{"formula": "SiF2I* dissociation to SiFI* + F* over the hexagonal MoSi2(10-11) surface with Si termination", "xc": "harmonic transition-state theory on optB88-vdW//rev-vdW-DF2", "remark": "the same calculation in rev-vdW-DF2 missed its lab check on barriers", "log10 of the forward rate constant in s⁻¹ (200 °C)": 9.4, "log10 of the forward rate constant in s⁻¹ (300 °C)": 9.9, "log10 of the forward rate constant in s⁻¹ (400 °C)": 10.3}
{"formula": "Ir(111) surface reaction H* + AlCl* → HCl* + Al*", "xc": "harmonic transition-state theory on RPBE//rev-vdW-DF2", "remark": "no saddle was found on the path", "log10 of the forward rate constant in s⁻¹ (200 °C, per site at unit coverages)": -12.2, "log10 of the forward rate constant in s⁻¹ (300 °C, per site at unit coverages)": -7.6, "log10 of the forward rate constant in s⁻¹ (400 °C, per site at unit coverages)": -4.2, "log10 of the backward rate constant in s⁻¹ (300 °C, per site at unit coverages)": 13.1}
{"formula": "RuH(PF2)(PF3)2(ads) → RuH(PF2)(PF3)(ads) + PF3(ads) on Ru(0001)", "xc": "harmonic transition-state theory on r2SCAN+rVV10//rev-vdW-DF2", "remark": "the same calculation in rev-vdW-DF2 missed its lab check on barriers; an earlier saddle may be higher", "log10 of the forward rate constant in s⁻¹ (200 °C)": 7.3, "log10 of the forward rate constant in s⁻¹ (300 °C)": 8.2, "log10 of the forward rate constant in s⁻¹ (400 °C)": 8.9, "log10 of the backward rate constant in s⁻¹ (300 °C, per site at unit coverages)": 6.9}
{"formula": "the reaction CH2CO* + O* → CHCO* + OH* on Ni(111)", "xc": "harmonic transition-state theory on rev-vdW-DF2", "remark": "this method missed its lab check on barriers", "log10 of the forward rate constant in s⁻¹ (200 °C, per site at unit coverages)": 3.4, "log10 of the forward rate constant in s⁻¹ (300 °C, per site at unit coverages)": 5.1, "log10 of the forward rate constant in s⁻¹ (400 °C, per site at unit coverages)": 6.3, "log10 of the backward rate constant in s⁻¹ (300 °C, per site at unit coverages)": 2.8}
{"formula": "AlHI* → AlH* + I* on Mo(110)", "xc": "harmonic transition-state theory on optB88-vdW//rev-vdW-DF2", "remark": "the same calculation in rev-vdW-DF2 missed its lab check on barriers; an adsorbate has partly split", "log10 of the forward rate constant in s⁻¹ (200 °C)": 12.2, "log10 of the forward rate constant in s⁻¹ (300 °C)": 12.2, "log10 of the forward rate constant in s⁻¹ (400 °C)": 12.2}
{"formula": "reaction AlH3(N(CH3)3)* → AlH2(N(CH3)3)* + H* on Al-terminated θ-CuAl2(001) precovered with 21.9 Cu per nm²", "case": "surface cell area 1.46 nm²", "xc": "harmonic transition-state theory on RPBE//rev-vdW-DF2", "remark": "the surface itself rearranges; the layer rearranges into a lower form than its reference; an adsorbed state may be short-lived; it may split as it lands; the layer has a lower arrangement that the search missed; the barrier may be far too high, as the path may not begin at the reactant's lowest pose; counts from the reactant's rearranged layer; the top may be too high, as its layer is in a higher form than the reactant's; the layer is metastable; may be too fast, as any rise to the separated fragments isn't counted", "log10 of the forward rate constant in s⁻¹ (200 °C)": 1.8, "log10 of the forward rate constant in s⁻¹ (300 °C)": 3.7, "log10 of the forward rate constant in s⁻¹ (400 °C)": 5.1}
{"formula": "reaction Ni(CH3N(CH3)CHCH(CH3)O)(dmap)* → Ni(dmap)* + CH3N(CH3)CHCH(CH3)O* on Ni/Si-terminated NiSi(111)", "case": "dmap: 1-dimethylamino-2-propoxide", "xc": "harmonic transition-state theory on rev-vdW-DF2", "remark": "this method missed its lab check on barriers; the saddle has no imaginary mode on a rigid slab; the barrier may be too low, as DFT didn't follow the whole path", "log10 of the forward rate constant in s⁻¹ (200 °C)": 10.5, "log10 of the forward rate constant in s⁻¹ (300 °C)": 10.9, "log10 of the forward rate constant in s⁻¹ (400 °C)": 11.3, "log10 of the backward rate constant in s⁻¹ (300 °C, per site at unit coverages)": -3.2}
{"formula": "the reaction Mo(NH3)F5* → Mo(NH2)F5* + H* on Mo/N-terminated β-Mo2N(001)", "xc": "harmonic transition-state theory on rev-vdW-DF2", "remark": "this method missed its lab check on barriers", "log10 of the forward rate constant in s⁻¹ (200 °C)": 1.5, "log10 of the forward rate constant in s⁻¹ (300 °C)": 3.5, "log10 of the forward rate constant in s⁻¹ (400 °C)": 5.0, "log10 of the backward rate constant in s⁻¹ (300 °C, per site at unit coverages)": 1.0}